DFT results

With r2SCAN, we obtain for BaBiO2(NO3) [Cm, #8] (remark: signs depend on the cell's orientation) a second-harmonic coefficient (d32) of -2.81 pm/V, a second-harmonic coefficient (d11) of 2.76 pm/V, a second-harmonic coefficient (d12) of 2.43 pm/V, a second-harmonic coefficient (d13) of -0.65 pm/V, a second-harmonic coefficient (d33) of -0.65 pm/V and a second-harmonic coefficient (d31) of -0.38 pm/V.
Calculations on C5H9LuN2O8 [C2221] with r2SCAN (remark: signs depend on the cell's orientation) yield a second-harmonic coefficient (d14) of 0.30 pm/V.
Calculations on ordered Mg0.5Cd0.5SnP2 [I-4, #82] with r2SCAN (remark: signs depend on the cell's orientation) yield a second-harmonic coefficient (d14) of 76.9 pm/V and a second-harmonic coefficient (d31) of 1.15 pm/V.
With r2SCAN, we obtain for chalcopyrite BeSiAs2 [I-42d] (remark: signs depend on the cell's orientation) a second-harmonic coefficient (d14) of 27.3 pm/V.
With r2SCAN, we obtain for Rb2Ga2P2S9 [Pmn2_1, #31] (remark: signs depend on the cell's orientation) a second-harmonic coefficient (d33) of 9.17 pm/V, a second-harmonic coefficient (d31) of -6.45 pm/V and a second-harmonic coefficient (d32) of 3.35 pm/V.
Calculations on ZnIn3AsTe4 [P1] with r2SCAN (remark: signs depend on the cell's orientation) yield a second-harmonic coefficient (d13) of 91.6 pm/V, a second-harmonic coefficient (d12) of -85.7 pm/V, a second-harmonic coefficient (d14) of 67.1 pm/V, a second-harmonic coefficient (d11) of 4.90 pm/V, a second-harmonic coefficient (d23) of 3.00 pm/V and a second-harmonic coefficient (d22) of 2.81 pm/V.
Calculations on ordered Mg0.25Hg0.75S [P-43m, #215] with r2SCAN (remark: signs depend on the cell's orientation) yield a second-harmonic coefficient (d14) of 45.7 pm/V.
Calculations on beta-SnF2 [P212121] with r2SCAN (remark: signs depend on the cell's orientation) yield a second-harmonic coefficient (d14) of 0.20 pm/V.
With r2SCAN, we obtain for HgAsP [R3m, #160] (remark: signs depend on the cell's orientation) a second-harmonic coefficient (d22) of -108 pm/V, a second-harmonic coefficient (d33) of -64.5 pm/V and a second-harmonic coefficient (d31) of 55.1 pm/V.
Calculations on potassium yttrium polyphosphate [P2_1, #4] with r2SCAN (remark: signs depend on the cell's orientation) yield a second-harmonic coefficient (d22) of -0.27 pm/V, a second-harmonic coefficient (d23) of 0.25 pm/V, a second-harmonic coefficient (d16) of 0.10 pm/V and a second-harmonic coefficient (d14) of -0.09 pm/V.
Calculations on stannite CuZn2GaS4 with r2SCAN (remark: signs depend on the cell's orientation) yield a second-harmonic coefficient (d14) of -8.07 pm/V.
Calculations on sodium tetraphenylboron [I-42m, #121] with r2SCAN (remark: signs depend on the cell's orientation) yield a second-harmonic coefficient (d14) of 0.26 pm/V.
Calculations on Mg3Ga2Se6 [R3, #146] with r2SCAN (remark: signs depend on the cell's orientation) yield a second-harmonic coefficient (d11) of 15.0 pm/V, a second-harmonic coefficient (d33) of 14.2 pm/V, a second-harmonic coefficient (d31) of -3.78 pm/V and a second-harmonic coefficient (d22) of -0.01 pm/V.
Calculations on Al4SnO7 [Pmn21] with r2SCAN (remark: signs depend on the cell's orientation) yield a second-harmonic coefficient (d33) of -0.61 pm/V, a second-harmonic coefficient (d32) of 0.33 pm/V and a second-harmonic coefficient (d31) of 0.12 pm/V.
With r2SCAN, we obtain for MgCd2Se3 [Imm2] (remark: signs depend on the cell's orientation) a second-harmonic coefficient (d31) of -17.5 pm/V, a second-harmonic coefficient (d32) of 17.3 pm/V and a second-harmonic coefficient (d33) of 0.02 pm/V.
Calculations on GaNbO4 [Pnc2] with r2SCAN (remark: signs depend on the cell's orientation) yield a second-harmonic coefficient (d33) of -3.52 pm/V, a second-harmonic coefficient (d31) of -0.58 pm/V and a second-harmonic coefficient (d32) of -0.22 pm/V.